DD-r²SCAN gives a titanium-for-hafnium substitution next to nitrogen at an interstitial site in monoclinic HfO2 (P21/c, no. 14) (net spin 1 μB at charge +2 and 0 μB at charge +1) a ΔQ (+2/+1) of 3.38 amu^½ Å and a largest shift in atomic position between the relaxed +2 and +1 charge states of 0.51 Å. DD-r²SCAN predicts that carbon at an interstitial site next to nitrogen at an interstitial site in Si (net spin 1 μB at charge 0 and 0 μB at charge -1) has a ΔQ (0/-1) of 0.73 amu^½ Å and a largest shift in atomic position between the relaxed 0 and -1 charge states of 0.05 Å.